Calculated properties

W vacancy near the interface of a-HfO2 on single-layer WS2, 3.1 Å into the monolayer WS2 from interface 2, at a site bonded to 6 S, Fermi level at the VBM of monolayer WS2, against bcc W / r²SCAN+rVV10 (remark: one site in one model; the carrier is trapped on other atoms nearby; not checked against measurements) / defect formation energy E_f for q = -1: 7.41 eV / defect formation energy E_f for q = -2: 8.47 eV / defect formation energy E_f for q = -3: 10.04 eV
CHOH on CH3C/Ir(111) at a precoverage of 5.8 CH3C/nm², 1.03 nm² of surface per periodic cell / RPBE//rev-vdW-DF2 (remark: the same calculation in rev-vdW-DF2 missed its lab check on clean surfaces) / formation energy (gas-phase references: CH4, H2O, H2): 2.16 eV / E_ads − E_ads(clean surface), positive if weaker: 0.61 eV
substitutional Sn on an Zn site near the amorphous Al2O3/amorphous InGaZn4O7 interface, 2.7 Å into the amorphous InGaZn4O7 from interface 2, at a site bonded to 4 O, Fermi level at the VBM of amorphous InGaZn4O7, against grey Sn and hcp Zn / r2SCAN (remark: one site in one model; not converged with the cell's size; not checked against measurements) / defect formation energy E_f for q = 0: 1.21 eV
a Ge vacancy near the interface of SiO2 on Si0.75Ge0.25(001) strained to Si, 4.7 Å into the Si0.75Ge0.25 from interface 2, at a site bonded to 1 Ge + 3 Si, Fermi level at the VBM of Si0.75Ge0.25, against Ge / r2SCAN (remark: one site in one model; a nearby site is lower; a lower state of another sort isn't counted; not checked against measurements) / defect formation energy E_f for q = 0: 3.48 eV
H_i near the Al2O3/InAs(001) interface with In termination, 7.1 Å into the InAs from interface 1, the upper cation-terminated (001) face of InAs against Al2O3, bonded to 1 As at charge +1, bonded to 1 In at charge -1, Fermi level at the VBM of InAs, against H2 molecules / HISS (remark: one site in one model; not checked against measurements) / defect formation energy E_f for q = +1: 0.33 eV / defect formation energy E_f for q = 0: 1.90 eV
Ti(C6H6) adsorbed on Si/Ti-terminated Ti5Si3(0001) / RPBE//rev-vdW-DF2 (remark: the same calculation in rev-vdW-DF2 missed its lab check; the program warned about an electronic state) / E_form (ref. Ti(s), CH4(g), H2(g)): 6.15 eV
HCOO adsorbed on Ru(0001) precovered with 1.3 cod per nm², 1.59 nm² cell, cod: 1,5-cyclooctadiene / RPBE//rev-vdW-DF2 (remark: the same calculation in rev-vdW-DF2 missed its lab check on clean surfaces) / formation energy (gas-phase references: H2O, CH4, H2): 1.57 eV
a C vacancy near the interface of SiO2 on 4H-SiC(1-100), 2.0 Å into the 4H-SiC from interface 1, at a site bonded to 4 Si, Fermi level at the VBM of 4H-SiC, against graphite / HSE06 (remark: one site in one model; not checked against measurements) / defect formation energy E_f for q = 0: 4.67 eV / defect formation energy E_f for q = -1: 7.57 eV / defect formation energy E_f for q = -2: 10.45 eV
interstitial H near the interface of SiO2 on relaxed Si0.25Ge0.75(001), 2.8 Å into the amorphous SiO2 from interface 2, bonded to 1 Ge at charge +1, bonded to 1 H at charge -1, Fermi level at the VBM of Si0.25Ge0.75, against H2 molecules / HSE06 (remark: one site in one model; the defect moves or rebonds away from this site; not checked against measurements) / defect formation energy E_f for q = 0: 0.92 eV / defect formation energy E_f for q = -1: 1.18 eV
HCO adsorbed on a (111) rhodium surface already carrying 1.9 ethylcyclopentadienyl ligands per square nanometer, 1.57 nm² of surface per periodic cell / optB88-vdW//rev-vdW-DF2 (remark: the same calculation in rev-vdW-DF2 missed its lab check on clean surfaces) / formation energy (gas-phase references: CH4, H2O, H2): 1.09 eV
interstitial H in amorphous In-Ga-Sn-Zn oxide (In:Ga:Sn:Zn = 2:1:1:2), mean over 3 sites with 1 Ga around the site, Fermi level at the conduction band minimum, against ½H2 / HSE06 (remark: a learned potential made the glass; not checked against measurements) / E_f (q = -1, hydride only at q = -1): 1.41 eV
interstitial O near the Ge(001)/Al2O3 interface, 0.6 Å into the Ge from interface 2, the lower (001) face of Ge against Al2O3, bonded to 2 Ge at charge 0, bonded to 1 Al + 2 Ge at charge -2, Fermi level at the VBM of Ge, against O2 molecules / HSE06 (remark: one site in one model; not converged with the cell's size; not checked against measurements) / defect formation energy E_f for q = 0: -2.21 eV
SiCH3 adsorbed on Si-terminated NbSi2(10-12) precovered with 9.8 C per nm², 1.53 nm² cell / optB88-vdW//rev-vdW-DF2 (remark: the same calculation in rev-vdW-DF2 missed its lab check on clean surfaces; the surface itself rearranges; the layer rearranges into a lower form than its reference; the search may have missed a lower arrangement of the layer; may include a further rebuilding of the surface; the layer is metastable) / formation energy (gas-phase references: CH4, SiH4, H2): 0.79 eV / E_ads − E_ads(clean surface), positive if weaker: 1.28 eV
F on O's site in amorphous InGaZnO4, at an O site originally bonded to Ga at 1.83 Å, Ga at 1.85 Å, Zn at 1.96 Å, Fermi level at the conduction band minimum, against ½F2 and ½O2 / HSE06 (remark: a learned potential made the glass; not checked against measurements; one site in one model; includes a lasting rearrangement of the glass) / E^f (q = +1): -0.25 eV
CH2CH(CH2)NH2 adsorbed on the (100) facet of NiAl with Al as the terminating layer / rev-vdW-DF2 (remark: this method missed its lab check) / formation energy (gas-phase references: CH4, NH3, H2): 0.46 eV
interstitial H near the interface of Al2O3 on cation-terminated In0.5Ga0.5As(001), 0.4 Å into the amorphous Al2O3 from interface 1, the upper cation-terminated (001) face of In0.5Ga0.5As against Al2O3, bonded to 1 O at charge +1, bonded to 1 In at charge -1, Fermi level at the VBM of In0.5Ga0.5As, against H2 molecules / HISS (remark: one site in one model; the H stays a proton, with its electrons on the stack's own atoms; a charge may be bound only by the small cell; not checked against measurements) / defect formation energy E_f for q = 0: 0.87 eV
single H trapped at an O vacancy in amorphous In–Ta–O with an In:Ta cation ratio of 5:1, mean over sites, E_F = E_c, versus ½O2 and ½H2 / HSE06 (relaxed in HSE06) (remark: a learned potential made the glass; not checked against measurements; single trapped electrons weren't searched, and may be lower in hybrids; at some sites another trap is over 1 eV lower) / E^f (q = -1): 4.54 eV
SiHCl2 adsorbed on Ru/Si-terminated CsCl-type RuSi(110) precovered with 7.2 Cl per nm², 0.97 nm² cell / optB88-vdW//rev-vdW-DF2 (remark: the same calculation in rev-vdW-DF2 missed its lab check on clean surfaces; the layer rearranges into a higher form than its reference, and a lower one may exist; an adsorbed state may be short-lived) / formation energy (gas-phase references: HCl, SiH4, H2): -2.12 eV / E_ads − E_ads(clean surface), positive if weaker: 0.94 eV
cyclo[CCHCHCHCH] adsorbed on Si-terminated NiSi2(111) precovered with 15.6 Si per nm², 1.15 nm² of surface per periodic cell / rev-vdW-DF2 (remark: this method missed its lab check on clean surfaces; the surface itself rearranges; the layer rearranges into a lower form than its reference) / E_form using CH4 gas and H2 gas as references: 5.29 eV
Ir(CO)2 on the Si-terminated IrSi(011) surface (axes b < a < c) with a precoverage of 15.3 Si per nm², 1.57 nm² of surface per periodic cell / optB88-vdW//rev-vdW-DF2 (remark: the same calculation in rev-vdW-DF2 missed its lab check on clean surfaces; the surface itself rearranges; the layer rearranges into a lower form than its reference; an adsorbed state may be short-lived; the layer is metastable) / formation energy taking Ir(s), CH4(g), H2O(g) and H2(g) as the reference states: 1.50 eV / E_ads − E_ads(clean surface), positive if weaker: -0.54 eV
V_Ge near the interface of Si0.5Ge0.5 grown pseudomorphically on Si(001), 7.7 Å into the Si0.5Ge0.5 from interface 1, site bonded to 3 Ge and 1 Si, Fermi level set to the Si0.5Ge0.5 valence-band maximum, relative to Ge / HSE06 (remark: one site in one model; the defect moves or rebonds away from this site; not checked against measurements) / defect formation energy E_f for q = -2: 3.63 eV
oxygen interstitial (O_i) in a-In-Ga-Zn-O with In:Ga:Zn = 1:1:2, at a site where it rests at charge 0 as a peroxide ion, with O bonded to Zn at 1.97 Å, In at 2.17 Å, and O bonded to Zn at 2.06 Å, Zn at 2.06 Å, Zn at 2.41 Å, Fermi level at the conduction band minimum, against ½O2 / DD-PBE0 (remark: a learned potential made the glass; not checked against measurements, and a related check on crystals missed; one site in one model) / E^f (q = 0): 0.84 eV / E^f (q = -2): -1.64 eV
CH2NH2 on the θ-CuAl2(101) surface terminated by Al and Cu / rev-vdW-DF2 (remark: this method missed its lab check) / formation energy (gas-phase references: CH4, NH3, H2): 0.55 eV
N on O's site in amorphous Ga-Zn oxide (Ga:Zn = 5:1), mean over sites, Fermi level at the conduction band minimum, against ½N2 and ½O2 / HSE06 (remark: a learned potential made the glass; not checked against measurements, and a related check on crystals missed) / E^f (q = +1): 6.22 eV / E^f (q = -1): 3.10 eV
near-interface V_O, a-Al2O3 on bixbyite In2O3(001), 0.0 Å into the amorphous Al2O3 from interface 2, at a site bonded to 2 Al + 2 In, Fermi level at the VBM of bixbyite In2O3, against O2 molecules / r2SCAN (remark: one site in one model; includes a wider rearrangement of the stack; not converged with the cell's size; a lower structure may be missing; not checked against measurements) / defect formation energy E_f for q = +2: 1.03 eV
cyclo[C(CH)CCCHCH]* on D0₂₃-ZrAl3(110), Al termination / rev-vdW-DF2 (remark: this method missed its lab check) / E_form using CH4 gas and H2 gas as references: 7.01 eV
substitutional N on an O site near the amorphous Al2O3/amorphous InGa3Zn2O8 interface, 0.2 Å into the amorphous InGa3Zn2O8 from interface 1, at a site bonded to 1 Al + 1 Ga + 1 Zn, Fermi level at the VBM of amorphous InGa3Zn2O8, against N2 molecules and O2 molecules / HSE06 (remark: one site in one model; includes a wider rearrangement of the stack; not converged with the cell's size; not checked against measurements) / defect formation energy E_f for q = +4: -3.08 eV / defect formation energy E_f for q = +2: 0.08 eV
V_N defect in the interface region of SiO2 on GaN(1-100), 0.5 Å into the GaN from interface 1, at a site bonded to 3 Ga + 1 Si, Fermi level at the VBM of GaN, against N2 molecules / HISS (remark: one site in one model; the defect moves or rebonds away from this site; includes a wider rearrangement of the stack; not checked against measurements) / defect formation energy E_f for q = +3: -3.47 eV
CH3CHOH adsorbed on Mo(110) precovered with 2.3 (EtCp) per nm², 1.75 nm² cell / rev-vdW-DF2 (remark: this method missed its lab check on clean surfaces) / formation energy (gas-phase references: CH4, H2O, H2): 1.32 eV
adsorbed SiHI2 on dmap-precovered (1.9 nm⁻²) Ni/Si-terminated NiSi(111), 1.54 nm² cell, dmap: 1-dimethylamino-2-propoxide / r²SCAN+rVV10//rev-vdW-DF2 (remark: the same calculation in rev-vdW-DF2 missed its lab check on clean surfaces; the layer has a lower arrangement that the search missed) / formation energy (gas-phase references: HI, SiH4, H2): -3.04 eV
Ta(NH)I3/ε-TaN(10-11) (N-terminated surface) / RPBE//rev-vdW-DF2 (remark: the same calculation in rev-vdW-DF2 missed its lab check; a pose with a barely broken bond is lower; some starts fell apart, so it may be short-lived) / formation energy taking Ta(s), HI(g), NH3(g) and H2(g) as the reference states: -4.99 eV
O_i near the interfaces of the HfO2/SiO2/Si(110) stack, 3.3 Å into the Si from interface 1, the upper (110) face of Si against SiO2, bonded to 2 Si at charge 0, Fermi level at the VBM of Si, against O2 molecules / HISS (remark: one site in one model; not checked against measurements) / defect formation energy E_f for q = 0: -3.11 eV